Calculated properties

At the GGA-PBE level, Sc₂InGaO₆ [No. 146] (under biaxial strain of -2.25% in the (101̄0) plane, other dimensions fixed) shows an energy relative to the unstrained cell of 15.17 meV/atom and a mean in-plane stress, positive in tension of -9.308 GPa.

At the GGA-PBEsol level, ordered Ge₀.₃₇₅Si₀.₆₂₅ [No. 35] (under uniaxial strain of +1.6% in the [010] direction) shows an energy relative to the unstrained cell of 2.358 meV/atom and a uniaxial stress, positive in tension of 2.237 GPa.

According to PET-MAD-S 1.6 (machine-learned potential), cubic K₂Sn₂O₃ (ε_biax = -0.8% in the (111) plane) has an energy relative to the unstrained cell of 0.481 meV/atom and a mean in-plane stress, positive in tension of -0.485 GPa.

According to PET-OMat-S (machine-learned potential), an isolated sheet of NbSn₂SSe₅ (in-plane strain: +2%, biaxial) has an energy relative to the unstrained cell of 6.373 meV/atom and a mean in-plane stress, positive in tension of 1.162 N/m.

According to PBE+D3(BJ), InSbSe₂Te [No. 160] (ε_biax = +1% in the (0001) plane) has an energy relative to the unstrained cell of 1.356 meV/atom and a mean in-plane stress, positive in tension of 0.782 GPa.

At the GGA-PBE level, HfTiS4 [Cmmm] (+4.5% biaxial strain in the (001) plane, other dimensions held) shows an energy relative to the unstrained cell of 41.01 meV/atom and a mean in-plane stress, positive in tension of 6.168 GPa.

According to SevenNet-0 (machine-learned potential), CoAg [No. 187] (under uniaxial strain of -1.2% in the [11̄00] direction) has an energy relative to the unstrained cell of 0.965 meV/atom and a uniaxial stress, positive in tension of -1.750 GPa.

At the GGA-PBEsol level, LiCaAlF6 [P-31c] (+0.75% biaxial strain in the (0001) plane) shows an energy relative to the unstrained cell of 0.233 meV/atom and a mean in-plane stress, positive in tension of 0.817 GPa.

At the GFN1-xTB (tight binding) level, In4P3As [Amm2] (+4.5% shear strain between [100] and [001]) shows an energy relative to the unstrained cell of 4.876 meV/atom and a shear stress of 1.313 GPa.

According to GFN1-xTB (tight binding), wurtzite CuCl [P63mc] (-3% uniaxial strain along [11-20], other dimensions held) has an energy relative to the unstrained cell of 4.457 meV/atom and a uniaxial stress, positive in tension of -2.283 GPa.

At the PET-OMAD-S (machine-learned potential) level, InGa₃Al₂N₆ [No. 146] (ε_biax = +3% in the (0001) plane) shows an energy relative to the unstrained cell of 23.67 meV/atom and a mean in-plane stress, positive in tension of 10.26 GPa.

According to PET-MAD-S 1.6 (machine-learned potential), Pt2GeSi [Pmn21] (+1.5% biaxial strain in the (010) plane, other dimensions held) has an energy relative to the unstrained cell of 7.160 meV/atom and a mean in-plane stress, positive in tension of 4.708 GPa.